DFT results

trigonal ordered Cd₀.₈₇₅Hg₀.₁₂₅S₀.₇₅Te₀.₂₅ [No. 156], neutral missing sulfur atom (V_S) (site 6 of 6), 48-atom cell; HSE06; calculated largest spacing between adjacent energy levels near the Fermi level: 0.836 eV; calculated E_gap (HOMO-LUMO): 0.836 eV
In2Ga2PAs3 [Pm]; EV93; calculated largest spacing between adjacent energy levels near the Fermi level: 0.599 eV; calculated E_gap (HOMO-LUMO): 0.599 eV
tetragonal Hg₂ZnTe₃ [No. 119], substitutional antimony impurity at the tellurium site (Sb_Te) (next to 4 Hg), 1 in 15; HSE06; calculated largest spacing between adjacent energy levels near the Fermi level: 0.450 eV; calculated E_gap (HOMO-LUMO): 0.000 eV
orthorhombic Ba₃Ti₂PbO₉ [No. 38], neutral interstitial oxygen (Oᵢ), 30-atom cell; HSE06; calculated largest spacing between adjacent energy levels near the Fermi level: 2.198 eV; calculated E_gap (HOMO-LUMO): 2.198 eV
orthorhombic perovskite scandium aluminate, substitutional cobalt impurity at the aluminum site (Co_Al), 1 in 8; r²SCAN+rVV10; calculated largest spacing between adjacent energy levels near the Fermi level: 2.603 eV; calculated E_gap (HOMO-LUMO): 2.603 eV
zircon-type hafnium silicate, substitutional lead impurity at the hafnium site (Pb_Hf), 1 in 6; HSE06; calculated largest spacing between adjacent energy levels near the Fermi level: 3.441 eV; calculated E_gap (HOMO-LUMO): 3.441 eV [experiment: undoped HfSiO4 (amorphous): band gap = 6.0 eV]
monoclinic CsKAgSb [No. 11], neutral interstitial antimony (Sbᵢ), 32-atom cell; PBEsol; calculated largest spacing between adjacent energy levels near the Fermi level: 0.485 eV; calculated E_gap (HOMO-LUMO): 0.000 eV
monoclinic ordered Ge₀.₇₅Si₀.₂₅ [No. 6]; DD-PBE0+SOC; calculated largest spacing between adjacent energy levels near the Fermi level: 0.551 eV; calculated E_gap (HOMO-LUMO): 0.551 eV
monoclinic SnPt₂S₂Se₄ [No. 8], neutral missing selenium atom (V_Se) (site 1 of 4), 36-atom cell; HSE06+D3(BJ) (remark: doubtful); calculated largest spacing between adjacent energy levels near the Fermi level: 0.720 eV
monoclinic Rb₂OsF₂Cl₄ [No. 12], neutral interstitial rubidium (Rbᵢ), 36-atom cell; HSE06 (remark: doubtful); calculated largest spacing between adjacent energy levels near the Fermi level: 1.062 eV
Sn2Se3 [Cc], neutral Sn vacancy (4-fold site), 30-atom cell; M05-2X; calculated largest spacing between adjacent energy levels near the Fermi level: 3.115 eV; calculated E_gap (HOMO-LUMO): 3.115 eV
tetragonal ordered Mg₀.₂₅Cd₀.₅Zn₀.₂₅S [No. 82], neutral antisite zinc on the cadmium sublattice (Zn_Cd) (site 2 of 2), 32-atom cell; N12; calculated largest spacing between adjacent energy levels near the Fermi level: 2.183 eV; calculated E_gap (HOMO-LUMO): 2.183 eV